Calculated properties

PET-MAD-S 1.6 (machine-learned potential) run on Mo2SSe3, sheet, ε_yy = +2%, other strain components zero, y in-plane and ⊥ shortest lattice vector finished: strain energy = 4.009 meV per atom, σ_2D (uniaxial, tensile positive) = 2.047 N/m
DFT-PBEsol run on Ba2TiSnO6 in P4/mmm, -1.5% biaxial strain in the (001) plane finished: strain energy = 6.746 meV per atom, ⟨σ_∥⟩ (tension positive) = -5.288 GPa
DFT-PBE run on zinc-blende GaN, +0.8% [001] uniaxial strain finished: strain energy = 0.375 meV per atom, applied uniaxial stress (σ > 0 for tension) = 1.341 GPa
PET-OMat-S (machine-learned potential) run on SnSb2Te4, sheet, both in-plane lattice constants changed by -0.8% finished: strain energy = 0.833 meV per atom, average in-plane stress σ_2D (+ tensile, − compressive) = -0.714 N/m
MACE-MPA-0 (machine-learned potential) run on KNaTaNbO6 in Pmmm, -0.8% biaxial strain in the (100) plane finished: strain energy = 2.235 meV per atom, ⟨σ_∥⟩ (tension positive) = -3.513 GPa
PET-MAD-S 1.6 (machine-learned potential) run on MoCoNiCu in I-4m2, +2.25% shear strain between [110] and [001] finished: strain energy = 2.098 meV per atom, σ_shear = 2.582 GPa
PET-OMAD-S (machine-learned potential) run on orthorhombic NaLiSb2Se4 in Pmm2, -1% [001] uniaxial strain finished: strain energy = 0.249 meV per atom, applied uniaxial stress (σ > 0 for tension) = -0.331 GPa
rigid-ion Morse (force field) run on cubic BaCaTi2O6 in Fm-3m, +2.4% biaxial strain parallel to (001) finished: strain energy = 10.15 meV per atom, ⟨σ_∥⟩ (tension positive) = 5.372 GPa
PET-OMat-S (machine-learned potential) run on Fe6Co6PtNi in P4mm, -0.5% biaxial strain in the (100) plane finished: strain energy = 0.254 meV per atom, ⟨σ_∥⟩ (tension positive) = -0.671 GPa
PET-OMat-S (machine-learned potential) run on γ′-Fe4C in Pm-3m, +1% biaxial strain in the (001) plane finished: strain energy = 2.087 meV per atom, ⟨σ_∥⟩ (tension positive) = 3.050 GPa
PET-OMat-S (machine-learned potential) run on berthierite (FeSb2S4), -1.6% [100] uniaxial strain finished: strain energy = 0.830 meV per atom, applied uniaxial stress (σ > 0 for tension) = -0.809 GPa
DFT-PBE run on In3PAsSb in Imm2, -0.75% biaxial strain in the (100) plane finished: strain energy = 0.974 meV per atom, ⟨σ_∥⟩ (tension positive) = -0.696 GPa
DFT (LDA) run on hexagonal ZrBeSi in P6_3/mmc, (11-20) plane strained biaxially by -3%, remaining dimensions unchanged finished: strain energy = 32.19 meV per atom, ⟨σ_∥⟩ (tension positive) = -13.18 GPa
PET-OMat-S (machine-learned potential) run on rhombohedral Co2PtNi2 in R-3m, (0001) plane strained biaxially by +1.6%, remaining dimensions unchanged finished: strain energy = 9.343 meV per atom, ⟨σ_∥⟩ (tension positive) = 7.470 GPa
MACE-MPA-0 (machine-learned potential) run on monoclinic CdHg3Se2Te2 in Pm, -1.2% biaxial strain parallel to (001) finished: strain energy = 2.159 meV per atom, ⟨σ_∥⟩ (tension positive) = -0.858 GPa
DFT-PBEsol run on rhombohedral Sc2GaAlO6 in R3, +1.5% biaxial strain parallel to (0001) finished: strain energy = 5.791 meV per atom, ⟨σ_∥⟩ (tension positive) = 6.190 GPa
DFT-PBEsol run on monoclinic La4YLuO9 in Cm, +0.5% biaxial strain parallel to (100) finished: strain energy = 0.201 meV per atom, ⟨σ_∥⟩ (tension positive) = 0.563 GPa
DFT-PBE run on trigonal Cd8SSe4Te3 in P3m1, +1% biaxial strain parallel to (0001) finished: strain energy = 1.101 meV per atom, ⟨σ_∥⟩ (tension positive) = 0.691 GPa
MACE-MPA-0 (machine-learned potential) run on Rb4FeSbCl12 in P4/mmm, -2% biaxial strain in the (001) plane finished: strain energy = 1.718 meV per atom, ⟨σ_∥⟩ (tension positive) = -0.255 GPa
MACE-MPA-0 (machine-learned potential) run on trigonal Ta6C2N in P312, -0.75% biaxial strain parallel to (0001) finished: strain energy = 2.103 meV per atom, ⟨σ_∥⟩ (tension positive) = -3.284 GPa
GFN1-xTB (tight binding) run on orthorhombic In3GaN3As in Amm2, shear strain of +1.5% between the [001] and [100] directions finished: strain energy = 0.263 meV per atom, σ_shear = 0.314 GPa
CHGNet 0.3.0 (machine-learned potential) run on rhombohedral Pb2ZrTiO6 in R3m, +1.6% biaxial strain parallel to (0001) finished: strain energy = 4.463 meV per atom, ⟨σ_∥⟩ (tension positive) = 3.143 GPa
DFT-PBEsol run on monoclinic IrCo5 in C2/m, +1.5% strain along the [100] axis, no transverse cell relaxation (remark: doubtful) finished: strain energy = 3.033 meV per atom
DFT-PBEsol run on orthorhombic HfZr3O8 in Amm2, +1.5% biaxial strain parallel to (010) finished: strain energy = 4.034 meV per atom, ⟨σ_∥⟩ (tension positive) = 4.112 GPa
MACE-MPA-0 (machine-learned potential) run on tetragonal In2MnSnTe4 in I-42m, -0.8% biaxial strain parallel to (001) finished: strain energy = 0.306 meV per atom, ⟨σ_∥⟩ (tension positive) = -0.184 GPa
MACE-MPA-0 (machine-learned potential) run on cubic WO3 in Pm-3m, -1.2% [111] uniaxial strain finished: strain energy = 1.101 meV per atom, applied uniaxial stress (σ > 0 for tension) = -2.006 GPa
MACE-MPA-0+D3(BJ) (machine-learned potential) run on trigonal WMoS3Se in P3m1, (0001) plane strained biaxially by +1%, remaining dimensions unchanged finished: strain energy = 3.411 meV per atom, ⟨σ_∥⟩ (tension positive) = 2.890 GPa
PET-OMat-S (machine-learned potential) run on orthorhombic Ni3GeSi in Cmcm, shear strain of +4.5% between the [001] and [100] directions finished: strain energy = 7.941 meV per atom, σ_shear = 4.495 GPa
PBE+D3(BJ) run on 1T-SnSe2 in P-3m1, -1.5% uniaxial strain along [1-100] finished: strain energy = 1.640 meV per atom, applied uniaxial stress (σ > 0 for tension) = -1.369 GPa
MACE-MPA-0 (machine-learned potential) run on Sr2HfTiO6 in Pmm2, +0.75% uniaxial strain along [100] finished: strain energy = 0.604 meV per atom, applied uniaxial stress (σ > 0 for tension) = 1.913 GPa
DFT-PBE run on monoclinic HfZr2TiO8 in Pm, -1% biaxial strain parallel to (010) finished: strain energy = 2.566 meV per atom, ⟨σ_∥⟩ (tension positive) = -3.339 GPa
PET-OMAD-S (machine-learned potential) run on InGaNSb in Pmc21, -2% uniaxial strain along [001] finished: strain energy = 2.835 meV per atom, applied uniaxial stress (σ > 0 for tension) = -2.111 GPa